Calculated properties

At the transition-state theory on r2SCAN+rVV10 level, tris(acetylacetonato)ruthenium adsorbed on amorphous HfO$_{2}$ surface bearing 6.7 OH groups per nm² (in-plane cell area 2.39 nm², pressure of the gas 10 Pa) (remark: not checked against measurements; one patch of a glass that a learned potential made) shows a log₁₀ of the equilibrium fractional surface coverage of the undissociated molecule at 250 °C, reactions excluded of -2.8.